First-principles data

At the r²SCAN level, CsSrHF2 in P4/mmm shows an electron effective mass of 0.70 m_e.
According to r2SCAN+SOC, orthorhombic InSbTe3 in Pnma, #62 has a valence spin splitting of 0.00 meV, a valence spin splitting coefficient α of 0.00 eV Å, a conduction spin splitting of 0.00 meV and a conduction spin splitting coefficient α of 0.00 eV Å.